Computed values

Crystal & Symmetry & Theory & B0 [GPa] \\
\hline
ReNaO4 & I4_1/a, no. 88 & r²SCAN & 32 \\